Formula  Space group  Case  Method  Remark  Result
Bi2AsS2  C2/m  -  HSE  -  E<sub>form</sub> -0.23 eV atom⁻¹
Li<sub>2</sub>ZnGeO<sub>4</sub> (lithium zinc germanate)  Pmn2<sub>1</sub>, no. 31  -  MACE-MPA-0 (machine-learned potential)  without LO-TO splitting  top zone-centre optical mode 692 cm⁻¹
ordered Rb<sub>0.5</sub>K<sub>0.5</sub>Au (010) surface  Amm2, no. 38  film 7.0 angstroms in thickness  GGA-PBEsol  -  electron affinity 2.34 eV
MoRu<sub>4</sub>Al<sub>3</sub> (100) surface  I4/mmm, no. 139  film 10.6 angstroms in thickness  HSE  -  calculated electronic band gap 0.00 eV
PdBiAs (001) surface  P2<sub>1</sub>3, no. 198  film 12.7 angstroms in thickness  rVV10  -  calculated electronic band gap 0.00 eV
Pb<sub>7</sub>STe<sub>6</sub>  C2/m, no. 12  -  DD-RSH-CAM+SOC  -  calculated energy gap between occupied and unoccupied states 0.097 eV
Ti2AlO5  Cmcm  (001) surface, 14.5 Å film  HSE  -  work function 3.28 eV
FeW7B4  Amm2  far pair  GGA-PBEsol  doubtful: the cell, or its vacuum, may be too small for this result  energy change ΔE on forming the pair from isolated defects 0.162 eV
SrGeF  -  slab cut parallel to the (11-20) plane, film thickness ~8 Å, plane indexed on the ordered lattice, Si replacing the outermost Ge atoms  HSE  doubtful  electron affinity 2.76 eV
Mo2W2ReS9Te  Cm  -  mBEEF  -  magnetization M 0.05 μB/atom
CoPdAu2In  P3m1  Ag substituting for In, 1 in 6  HSE  -  density of states within about 0.4 eV of the Fermi energy 0.343 states/eV per atom; net magnetic moment of the simulation cell (spin only) 0.043 μB; maximum local spin moment 2.158 μB
ScGeNbO6  P42nm  Zr substituting for Nb, 1 in 4  HSE  -  calculated maximum bandgap in the neighbourhood of the Fermi energy 3.533 eV; calculated energy gap between occupied and unoccupied states 0.000 eV